compound & symmetry & case & theory & remark & result \\
\hline
GaN(101̄0) with all Ga on-top sites singly occupied by NH₂ and all N on-top sites by H & - & band of the wag of NH2 bonded to Ga (2 modes per cell) at the reacting site before the step N-H* + SiMe3(NMe2) → N-SiMe3* + HNMe2, 1.0 nm² cell & rev-vdW-DF2 & not checked against measurements & IR intensity per cell with the field normal to the surface 10 km/mol \\
the reaction Al(CH2CHCH2)(CH3)* → Al(CH3)* + CH2CHCH2* on Al-terminated NiAl(100) & - & - & optB88-vdW//rev-vdW-DF2 & this method puts whole depositions too far uphill & reaction energy with each species adsorbed separately -1.07 eV \\
amorphous In-Ga-Zn oxide (In:Ga:Zn = 1:4:1) & - & O atom (neighbours Ga at 1.83 Å (which has 4 O), Ga at 1.92 Å (5 O), Ga at 1.94 Å (5 O)), defect-free, quenched sample 3, 1 eV broadening, energy scale calibrated to ZnO's measured peak & LAK with a full core hole on r²SCAN geometries & not checked against measurements; a learned potential made the glass & oxygen K-edge photoabsorption cross section at peak 1 of 4 1.26 Mb; σ_abs at O K-edge peak 2 of 4 0.73 Mb; O K-edge XANES peak cross-section (peak 3 of 4) 0.55 Mb; oxygen K-edge X-ray absorption cross section at peak 4 of 4 0.52 Mb \\
amorphous InGaZnO₄ with 6.9 OH/nm² & - & reaction O-H* + O-GaEt2* → (O)2GaEt* + C2H6 (later ligand exchange; following O-H* + GaEt3 → O-GaEt2* + C2H6; the grafted Ga is bonded to two O of the surface), 1.16 nm² cell & ωB97M-V//r²SCAN+rVV10 & r2SCAN+rVV10 missed its lab check on barriers; a higher saddle may lie on the way; a lower path may exist; one patch of a glass that a learned potential made & Ea 1.91 eV; reverse barrier from the adsorbed products 0.96 eV \\
α-quartz GeO2 & P3121 & Se on O's site & r²SCAN with HSE06 band edges & - & zero-phonon energy for electron capture at a centre of charge +1 3.32 eV; E_rel (e⁻ capture at q = +1) 0.86 eV; average phonon energy ⟨ħω⟩ for electron trapping at a defect of charge +1 58 meV; lower limit on the Huang–Rhys factor for electron capture by a center of charge +1 14.8; classical barrier height Eb for radiationless electron capture at defect charge +1 1.76 eV; full width at half maximum of the emission band at 300 K for electron capture at charge +1 0.59 eV \\
zb-AlN:Ga,Lu with Ga on 16.7% and Lu on 16.7% of cation sites & - & stress-free, one quasi-random Al32Ga8Lu8N48 cell & HSE06 on r²SCAN+rVV10 geometries & this method missed its lab check & calculated E_gap (counting any defect levels) 4.22 eV \\
AlN & - & Zn_Al-Si_Al, charge +1, spin 1/2, about C1 symmetry, nucleus: Al with 4 N at 1.87 to 1.90 Å, 1.9 Å from the atom with the most spin & DD-PBE0 on HSE06 geometries & the isotropic part lacks core polarization & ²⁷Al isotropic hyperfine coupling constant -23.4 MHz; ²⁷Al anisotropic hyperfine constant b (A∥ = a + 2b) 0.99 MHz \\
α-cristobalite SiO₂(101) at a hydroxyl coverage of 4.9 nm⁻² (one OH per silanol Si) & - & reaction O-H* + O-AlMe2* → (O)2AlMe* + CH4 (later ligand exchange; following O-H* + AlMe3 → O-AlMe2* + CH4; the grafted Al is bonded to one O and one OH of the surface), 1.63 nm² cell & r²SCAN+rVV10 & - & vacuum-referenced highest occupied level of the reacted slab once any volatile product has desorbed -7.84 eV; E_LUMO − E_vac of the slab after reaction, with any gaseous byproduct removed -1.48 eV; change in slab dipole per cell along the outward normal from before to after the step, once any volatile product has left 0.24 e Å \\